First-principles data

crystal & space group & system & theory & remark & result \\
\hline
Mg3ZrPd4 & P4/mmm & V_Mg^{0} defect (8-fold site), 32-atom supercell & mBEEF & - & density of states within about 0.4 eV of the Fermi level 0.478 states/eV per atom \\
Mg4IrCu3 & P4/mmm & Mg_Cu^{0} defect (site 3 of 3), 32-atom supercell & PBEsol & - & density of states within about 0.4 eV of the Fermi level 0.377 states/eV per atom \\
Zn25Cd2 & Cm & dopants far apart & PBEsol & - & density of states within about 0.4 eV of the Fermi level 0.209 states/eV per atom; interaction energy of the pair (negative for attraction) 0.014 eV \\
TiWRu3Co3 & P4mm & Zr_Ti defect, substitution level 1/4 & r²SCAN+rVV10+SOC & - & density of states within about 0.4 eV of the Fermi level 1.048 states/eV per atom \\
rock-salt InP & Fm-3m & As substituting for P, 1 in 27 & r2SCAN & doubtful & density of states within about 0.4 eV of the Fermi level 0.378 states/eV per atom \\
HfNbTa6C4 & Cm & - & LDA & - & density of states within about 0.4 eV of the Fermi level 0.462 states/eV per atom \\
La2Pt3AuSi4 & P-4m2 & - & r²SCAN+rVV10 & - & density of states within about 0.4 eV of the Fermi level 0.406 states/eV per atom \\
MgWPd6 & P4/mmm & V_Mg^{0} defect, 32-atom supercell & r²SCAN+D3(BJ) & - & density of states within about 0.4 eV of the Fermi level 0.450 states/eV per atom \\